gaseous CHFClBr, name: bromochlorofluoromethane
functional: CCSD(T)//ωB97X-D3(BJ)
vertical ionization potential: 11.14 eV
adiabatic ionization energy (AIE): 10.80 eV

gaseous AgCp, name: (cyclopentadienyl)silver
functional: PBE0-D3(BJ)//ωB97X-D3(BJ)
remark: not checked against measurements
vertical ionization potential: 7.41 eV
adiabatic ionization energy (AIE): 7.13 eV
vertical electron affinity: 1.14 eV
EA (adiabatic): 1.27 eV
vertical detachment energy of the anion: 1.49 eV

gaseous ZrEtCl3, name: trichloro(ethyl)zirconium
functional: PBE0-D3(BJ)//ωB97X-D3(BJ)
remark: not checked against measurements
vertical ionization potential: 9.66 eV
adiabatic ionization energy (AIE): 8.83 eV
vertical electron affinity: 0.65 eV
EA (adiabatic): 1.15 eV
vertical detachment energy of the anion: 1.77 eV

gaseous Zr(tBu)Cl3, name: (tert-butyl)trichlorozirconium
functional: r2SCAN-D4//ωB97X-D3(BJ)
remark: not checked against measurements
vertical ionization potential: 8.58 eV
adiabatic ionization energy (AIE): 7.84 eV
vertical electron affinity: 0.52 eV
EA (adiabatic): 1.10 eV
vertical detachment energy of the anion: 1.59 eV

gaseous TaCl5(py), name: pentachloro(pyridine)tantalum
functional: r2SCAN-D4//ωB97X-D3(BJ)
remark: not checked against measurements
vertical ionization potential: 9.49 eV
adiabatic ionization energy (AIE): 9.26 eV
vertical electron affinity: 1.97 eV
EA (adiabatic): 2.17 eV
vertical detachment energy of the anion: 2.38 eV

gaseous LaCl3(AsH3), name: (arsine)trichlorolanthanum
functional: ωB97M-V//ωB97X-D3(BJ)
remark: not checked against measurements
vertical ionization potential: 10.78 eV
adiabatic ionization energy (AIE): 9.20 eV
vertical electron affinity: 0.48 eV
EA (adiabatic): 1.01 eV
vertical detachment energy of the anion: 1.31 eV

gaseous SnH2(OMe)2, name: dihydridodimethoxotin
functional: CCSD(T)//ωB97X-D3(BJ)
remark: not checked against measurements
vertical ionization potential: 10.10 eV
adiabatic ionization energy (AIE): 9.31 eV
EA (adiabatic): 0.34 eV
vertical detachment energy of the anion: 2.09 eV

gaseous Rh(OH), name: hydroxorhodium
functional: B2GP-PLYP-D3(BJ)//ωB97X-D3(BJ)
remark: not checked against measurements
vertical ionization potential: 8.51 eV

gaseous SiH(NCO), name: hydrido(isocyanato)silicon
functional: r2SCAN-D4//ωB97X-D3(BJ)
remark: not checked against measurements
vertical ionization potential: 8.88 eV
adiabatic ionization energy (AIE): 8.57 eV
vertical electron affinity: 1.24 eV
EA (adiabatic): 1.40 eV
vertical detachment energy of the anion: 1.55 eV

gaseous AlHF, name: fluorohydridoaluminium
functional: PBE0-D3(BJ)//ωB97X-D3(BJ)
remark: not checked against measurements
vertical ionization potential: 8.64 eV
vertical electron affinity: 0.95 eV
EA (adiabatic): 1.23 eV
vertical detachment energy of the anion: 1.45 eV

gaseous MoCpH2, name: (cyclopentadienyl)dihydridomolybdenum
functional: B2GP-PLYP-D3(BJ)//ωB97X-D3(BJ)
remark: not checked against measurements
vertical ionization potential: 7.73 eV
IP_ad (cation rearranges during geometry optimization): 6.56 eV
vertical electron affinity: 0.75 eV
EA (adiabatic): 1.04 eV
vertical detachment energy of the anion: 1.22 eV

gaseous W(CO)5(PH3), name: pentacarbonyl(phosphine)tungsten
functional: r2SCAN-D4//ωB97X-D3(BJ)
remark: not checked against measurements
vertical ionization potential: 8.12 eV
adiabatic ionization energy (AIE): 8.07 eV
vertical electron affinity: 0.52 eV